Computed values

RPBE run on Si dangling bond (three C back bonds) near the interface of SiO₂ with the polar faces of 4H-SiC, 0.8 Å into the 4H-SiC from interface 1, the Si face, (0001), of 4H-SiC against SiO2, total charge 0, reaction: Si• + NH3 → Si-NH2 + H (remark: one path at one site in one model; an end point may not be fully relaxed; the path dips below its start; not checked against measurements) finished: EIS relative to neutral DB + NH₃(g) = 0.92 eV
HSE06 run on SiO₂ on (110) silicon, Si dangling bond (backed by three Si, a centre of the Pb family) near the interface, 0.9 Å into the Si from interface 1, total charge 0, reaction: Si• + NH3 → Si-NH2 + H (remark: one path at one site in one model; the released atom ends up bonded, not free; an end point may not be fully relaxed; the path dips below its start; not checked against measurements) finished: EIS relative to neutral DB + NH₃(g) = 0.45 eV
RPBE run on a Si dangling bond (backed by three Si) near the interface of Al2O3 on Si(001), 0.9 Å into the Si from interface 1, the upper (001) face of Si against Al2O3, total charge 0, reaction: Si• + NH3 → Si-NH2 + H (remark: one path at one site in one model; the bonds that change differ from those named; the released atom ends up bonded, not free; not checked against measurements) finished: EIS relative to neutral DB + NH₃(g) = 0.42 eV, ETS relative to neutral DB + NH₃(g) = 2.14 eV
LC-ωPBE run on unsaturated bond on a Si atom bonded to three other Si atoms, close to the interface of HfO₂ on Si(001), 0.7 Å into the Si from interface 2, the lower (001) face of Si against HfO2, total charge 0, reaction: Si• + NH3 → Si-NH2 + H (remark: one path at one site in one model; the released atom ends up bonded, not free; not checked against measurements) finished: EIS relative to neutral DB + NH₃(g) = -0.61 eV, final-state energy on the reaction path, measured from the unreacted neutral dangling bond and isolated NH₃ = -0.67 eV